formula & space group & functional & average distance between Ba and its 12 nearest neighbours [Å] & average distance between Sr and its 12 nearest neighbours [Å] \\
\hline
Ba$_{3}$SrCu$_{4}$Sb$_{4}$ & C2/m & DFT-r2SCAN & 3.555 & 3.494 \\